Simulation summary

At the optB86b-vdW level, a bilayer of α-In2Se3-type In2S3 (fourfold side down) sliding from AbBcA BaAcB to AbBcA CbBaC stacking (atomic planes listed from the bottom, A/B/C for anions and a/b/c for cations) (remark: not checked against measurements; rough, as the gap is nearly or fully closed; a layer's own planes slip at some shifts, so it may keep its form only by symmetry) shows a peak interlayer shear stress (out of AbBcA BaAcB stacking) of 354 MPa.
According to r²SCAN+rVV10, an antiparallel bilayer of CdI2-type ZnBr2 on PtSe2 sliding from AbC AcB to AbC BaC stacking (sites lettered from the bottom, anions in capitals, strained to a common lattice) (remark: not checked against measurements; the shear stress is rough) has a peak interlayer shear stress (out of AbC BaC stacking) of 275 MPa.